DFT results

We ran HISS on thorium-site cerium (Ce_Th) in a sheet of Th2S2SeH2 (doped with 12.5% cerium) (remark: doubtful) and found that its electron affinity is 5.64 eV.
We ran HSE06 hybrid DFT on a monoclinic BaRuCoO5(010) slab (space group C2/c, no. 15) (9.3 Å thick film) (remark: doubtful) and found that its largest local magnetic moment (spin contribution) is 2.977 Bohr magnetons.
We ran r²SCAN+rVV10 on neutral chromium on the niobium site (Cr_Nb) in monoclinic Nb2MoCrN4 (space group C2/m, no. 12) (supercell size: 32 atoms) (remark: doubtful) and found that its DOS within ~0.4 eV of EF is 0.243 states/eV per atom, its spin polarization near the Fermi level is 8.21 %, its net spin magnetisation per cell is 0.265 Bohr magnetons and its largest local magnetic moment (spin contribution) is 2.408 Bohr magnetons.
When tetragonal Rb3O4F (space group I4/mmm, no. 139) is calculated with HSE06 hybrid DFT (remark: doubtful: it includes the strain energy of another functional's geometry), the formation energy from the elements is -1.01 eV per atom.
We ran HSE06 hybrid DFT on GaPb5STe5 (space group P1) (close pair) and found that its calculated largest gap near EF is 0.322 eV and its calculated energy of the lowest unoccupied state relative to the highest occupied state is 0.322 eV.
We ran HSE06 hybrid DFT on the (11-20) surface of LaRhGe (space group P63/mmc) (4.2 Å film) and found that its DOS within ~0.2 eV of EF is 0.620 states/eV per atom.
When tetragonal Zr3Ge2 (space group P4/mbm, no. 127) is calculated with optB88-vdW, the formation energy from the elements is -0.75 eV per atom.
When indium-site magnesium (Mg_In) (site 2 of 2) in tetragonal Sc12ZnIn3 (space group P4/mmm, no. 123) (substituted fraction x = 1/6) is calculated with HSE06 hybrid DFT, the DOS within ~0.4 eV of EF is 1.117 states/eV per atom.
We ran HSE06 hybrid DFT on Nb substituting for Ga (site 2 of 2) in beta-Ga2Se3 (space group Cc) (1 in 12) and found that its calculated largest gap near EF is 1.481 eV, its calculated energy of the lowest unoccupied state relative to the highest occupied state is 1.481 eV, its net spin magnetisation per cell is 2 Bohr magnetons and its largest local magnetic moment (spin contribution) is 1.280 Bohr magnetons. As measured, undoped Ga2Se3 (β, Cc) has a band gap of 2.04 eV (77 K, indirect, electroabsorption).
We ran HISS on Ga5AlP2Sb4 (space group P3m1) and found that its calculated largest gap near EF is 0.220 eV and its calculated energy of the lowest unoccupied state relative to the highest occupied state is 0.220 eV.
When a neutral manganese vacancy (V_Mn) in orthorhombic MnAu5Cu2 (space group Pbam, no. 55) (32-atom supercell, referenced to the pure elements) is calculated with SevenNet-l3i5 (machine-learned potential), the formation energy E_f is 0.49 eV.
We ran r2SCAN meta-GGA on the (010) surface of Ag3AuS2 (space group Ibam) (12.7 Å film) and found that its electron affinity is 3.46 eV.